1. rhombohedral NiMoF₆ (nickel molybdenum fluoride) (R3̄): LDA (remark: doubtful: it relaxed to a cell whose proportions differ from the given one's by over 8%) C44 54.44 GPa, largest atomic spin magnetic moment 1.388 Bohr magnetons, ν (Hill average) 0.308, longitudinal sound speed in the polycrystalline material 5.014 km s⁻¹, shear sound speed (polycrystalline) 2.642 km s⁻¹, elastic-constant Debye temperature T_D 395.2 K
2. tetragonal intermetallic Ti₄VPd₃ (P4/mmm): PET-MAD-S 1.6 (machine-learned potential) C44 66.07 GPa, ν (Hill average) 0.392, longitudinal sound speed in the polycrystalline material 4.960 km s⁻¹, shear sound speed (polycrystalline) 2.088 km s⁻¹, elastic-constant Debye temperature T_D 282.8 K
3. trigonal GaRbGeCl₆ (P312): MACE-MPA-0 (machine-learned potential) C44 4.62 GPa, largest normal-mode wavenumber at the simulation cell's Brillouin-zone center 273.0 cm^-1, ν (Hill average) 0.349, longitudinal sound speed in the polycrystalline material 2.889 km s⁻¹, shear sound speed (polycrystalline) 1.392 km s⁻¹, elastic-constant Debye temperature T_D 145.8 K
4. tetragonal Ba₂PtSe (barium platinum selenide) (P4/mmm): PET-MAD-S 1.6+D3(BJ) (machine-learned potential) C44 14.45 GPa, ν (Hill average) 0.269, longitudinal sound speed in the polycrystalline material 3.277 km s⁻¹, shear sound speed (polycrystalline) 1.842 km s⁻¹, elastic-constant Debye temperature T_D 188.5 K
5. cubic ScPdAs (scandium palladium arsenide) (F4̄3m): PBEsol C44 60.53 GPa, ν (Hill average) 0.339, longitudinal sound speed in the polycrystalline material 5.146 km s⁻¹, shear sound speed (polycrystalline) 2.542 km s⁻¹, elastic-constant Debye temperature T_D 321.1 K
6. Sn2GeSi5 (P-42m): PBEsol C44 55.77 GPa, ν (Hill average) 0.240, Vickers hardness (empirical model) 6.882 GPa, longitudinal sound speed in the polycrystalline material 5.801 km s⁻¹, shear sound speed (polycrystalline) 3.393 km s⁻¹, elastic-constant Debye temperature T_D 390.4 K
7. tetragonal In₂BP₃ (I4̄m2): PET-OMAD-S (machine-learned potential) C44 40.83 GPa, ν (Hill average) 0.309, Vickers hardness (empirical model) 5.635 GPa, longitudinal sound speed in the polycrystalline material 5.413 km s⁻¹, shear sound speed (polycrystalline) 2.845 km s⁻¹, elastic-constant Debye temperature T_D 348.9 K
8. Hg4Se3Te (P3m1): PET-MAD-S 1.6 (machine-learned potential) C44 9.49 GPa, ν (Hill average) 0.375, longitudinal sound speed in the polycrystalline material 2.775 km s⁻¹, shear sound speed (polycrystalline) 1.240 km s⁻¹, elastic-constant Debye temperature T_D 132.3 K
9. V3Cr5 (P4/mmm): PET-OMat-S (machine-learned potential) C44 47.47 GPa, ν (Hill average) 0.352, longitudinal sound speed in the polycrystalline material 6.609 km s⁻¹, shear sound speed (polycrystalline) 3.155 km s⁻¹, elastic-constant Debye temperature T_D 459.7 K
10. tetragonal intermetallic Fe₄Pd₅ (I4/mmm): EAM (force field) (remark: doubtful: the cell is unstable against strain in DFT) C44 84.62 GPa, ν (Hill average) 0.359, longitudinal sound speed in the polycrystalline material 4.960 km s⁻¹, shear sound speed (polycrystalline) 2.328 km s⁻¹, elastic-constant Debye temperature T_D 328.2 K
11. RbBrF (I4/mmm): PET-MAD-S 1.6 (machine-learned potential) C44 4.79 GPa, ν (Hill average) 0.319, longitudinal sound speed in the polycrystalline material 3.050 km s⁻¹, shear sound speed (polycrystalline) 1.573 km s⁻¹, elastic-constant Debye temperature T_D 175.4 K
12. tetragonal CdCo₃O₄ (cadmium cobalt oxide) (P4̄m2): PET-OMat-S (machine-learned potential) (remark: not the ground state) C44 41.30 GPa, ν (Hill average) 0.396, longitudinal sound speed in the polycrystalline material 5.237 km s⁻¹, shear sound speed (polycrystalline) 2.173 km s⁻¹, elastic-constant Debye temperature T_D 308.8 K
13. Pb2SeTe (R-3m): PET-OMAD-S (machine-learned potential) C44 40.34 GPa, ν (Hill average) 0.293, longitudinal sound speed in the polycrystalline material 2.882 km s⁻¹, shear sound speed (polycrystalline) 1.559 km s⁻¹, elastic-constant Debye temperature T_D 165.2 K
14. tetragonal Fe₆GaGe (iron gallium germanide) (P4/mmm): MACE-MPA-0 (machine-learned potential) C44 106.7 GPa, ν (Hill average) 0.343, longitudinal sound speed in the polycrystalline material 5.362 km s⁻¹, shear sound speed (polycrystalline) 2.621 km s⁻¹, elastic-constant Debye temperature T_D 380.4 K
15. trigonal BaInP (barium indium phosphide) (P3m1): PET-OMat-S (machine-learned potential) C44 26.15 GPa, ν (Hill average) 0.258, longitudinal sound speed in the polycrystalline material 3.415 km s⁻¹, shear sound speed (polycrystalline) 1.950 km s⁻¹, elastic-constant Debye temperature T_D 202.4 K
16. Mg2CdZnSe4 (I-42m): PET-OMAD-S (machine-learned potential) C44 21.64 GPa, ν (Hill average) 0.358, longitudinal sound speed in the polycrystalline material 4.043 km s⁻¹, shear sound speed (polycrystalline) 1.899 km s⁻¹, elastic-constant Debye temperature T_D 215.9 K
17. tetragonal intermetallic Ir₃CuAl₄ (P4/mmm): SevenNet-0 (machine-learned potential) C44 37.77 GPa, ν (Hill average) 0.427, longitudinal sound speed in the polycrystalline material 4.365 km s⁻¹, shear sound speed (polycrystalline) 1.557 km s⁻¹, elastic-constant Debye temperature T_D 220.7 K
18. rhombohedral In₇N₂P₅ (R3m): SevenNet-l3i5 (machine-learned potential) C44 27.97 GPa, ν (Hill average) 0.290, Vickers hardness (empirical model) 4.546 GPa, longitudinal sound speed in the polycrystalline material 4.473 km s⁻¹, shear sound speed (polycrystalline) 2.432 km s⁻¹, elastic-constant Debye temperature T_D 284.1 K
19. Mg2CdBN3 (P63/mmc): GAM C44 27.76 GPa, ν (Hill average) 0.333, longitudinal sound speed in the polycrystalline material 6.151 km s⁻¹, shear sound speed (polycrystalline) 3.076 km s⁻¹, elastic-constant Debye temperature T_D 422.6 K
20. tetragonal Cu₂SrSiSe₄ (I4̄2m): MACE-MPA-0 (machine-learned potential) C44 14.19 GPa, ν (Hill average) 0.362, longitudinal sound speed in the polycrystalline material 3.550 km s⁻¹, shear sound speed (polycrystalline) 1.653 km s⁻¹, elastic-constant Debye temperature T_D 195.0 K
21. hexagonal La₂InCuSi₂ (lanthanum indium copper silicide) (P6̄m2): PET-OMat-S (machine-learned potential) C44 49.97 GPa, ν (Hill average) 0.247, longitudinal sound speed in the polycrystalline material 4.630 km s⁻¹, shear sound speed (polycrystalline) 2.685 km s⁻¹, elastic-constant Debye temperature T_D 309.7 K
22. hexagonal RbCsSc₂Se₄ (rubidium cesium scandium selenide) (P6̄m2): PET-MAD-S 1.6 (machine-learned potential) C44 25.71 GPa, ν (Hill average) 0.231, longitudinal sound speed in the polycrystalline material 4.087 km s⁻¹, shear sound speed (polycrystalline) 2.418 km s⁻¹, elastic-constant Debye temperature T_D 261.3 K
23. trigonal Al₂CaSi₂O₈ (P3̄): MACE-MPA-0 (machine-learned potential) C44 34.00 GPa, ν (Hill average) 0.293, longitudinal sound speed in the polycrystalline material 7.595 km s⁻¹, shear sound speed (polycrystalline) 4.110 km s⁻¹, elastic-constant Debye temperature T_D 576.8 K; vs experimental value: Al2CaSi2O8 (Ca-feldspar, P-1): Poisson's ratio = 0.303; Al2CaSi2O8 (P-1): Debye temperature = 546 K (298 K, from elastic constants); Al2CaSi2O8 (anorthite, P-1): longitudinal speed of sound = 7.21 km/s; Al2CaSi2O8 (plagioclase, P-1): transverse speed of sound = 3.85 km/s (polycrystal)
24. Ag3BiTe4 (I4/mmm): PET-OMat-S (machine-learned potential) C44 9.35 GPa, ν (Hill average) 0.348, longitudinal sound speed in the polycrystalline material 3.105 km s⁻¹, shear sound speed (polycrystalline) 1.498 km s⁻¹, elastic-constant Debye temperature T_D 165.6 K
25. tetragonal intermetallic NiPdZn₅ (P4/mmm): MACE-MPA-0 (machine-learned potential) (remark: doubtful: it relaxed to a cell whose proportions differ from the given one's by over 8%) C44 43.13 GPa, ν (Hill average) 0.390, longitudinal sound speed in the polycrystalline material 3.914 km s⁻¹, shear sound speed (polycrystalline) 1.664 km s⁻¹, elastic-constant Debye temperature T_D 228.2 K
26. rhombohedral Be₂Cd₂HgTe₅ (beryllium cadmium mercury telluride) (R3m): PET-OMat-S+D3(BJ) (machine-learned potential) C44 12.52 GPa, ν (Hill average) 0.344, longitudinal sound speed in the polycrystalline material 3.275 km s⁻¹, shear sound speed (polycrystalline) 1.599 km s⁻¹, elastic-constant Debye temperature T_D 173.4 K
27. rhombohedral SrRhCl₆ (strontium rhodium chloride) (R3̄m): r2SCAN (remark: doubtful: it relaxed to a cell whose proportions differ from the given one's by over 8%) C44 15.60 GPa, largest atomic spin magnetic moment 0.529 Bohr magnetons
28. rhombohedral Cd₃HgS₂Se₂ (R3m): PET-OMAD-S (machine-learned potential) C44 12.89 GPa, ν (Hill average) 0.375, longitudinal sound speed in the polycrystalline material 3.553 km s⁻¹, shear sound speed (polycrystalline) 1.591 km s⁻¹, elastic-constant Debye temperature T_D 179.1 K
29. tetragonal ordered Hg₀.₅Zn₀.₅Se (I4̄2d): Stillinger-Weber (force field) C44 28.79 GPa, ν (Hill average) 0.329, longitudinal sound speed in the polycrystalline material 3.571 km s⁻¹, shear sound speed (polycrystalline) 1.804 km s⁻¹, elastic-constant Debye temperature T_D 205.0 K
30. TiNbMoPt (F-43m): HSE06 C44 84.86 GPa, ν (Hill average) 0.323, longitudinal sound speed in the polycrystalline material 5.550 km s⁻¹, shear sound speed (polycrystalline) 2.837 km s⁻¹, elastic-constant Debye temperature T_D 376.6 K
31. tetragonal Ti₆Ga₂C (titanium gallium carbide) (P4/mmm): PET-MAD-S 1.6 (machine-learned potential) C44 57.48 GPa, ν (Hill average) 0.312, longitudinal sound speed in the polycrystalline material 5.998 km s⁻¹, shear sound speed (polycrystalline) 3.137 km s⁻¹, elastic-constant Debye temperature T_D 422.9 K
32. MoPb2 (I4/mcm): PET-OMat-S (machine-learned potential) C44 34.71 GPa, largest normal-mode wavenumber at the simulation cell's Brillouin-zone center 172.8 cm^-1, ν (Hill average) 0.289, longitudinal sound speed in the polycrystalline material 3.530 km s⁻¹, shear sound speed (polycrystalline) 1.923 km s⁻¹, elastic-constant Debye temperature T_D 223.6 K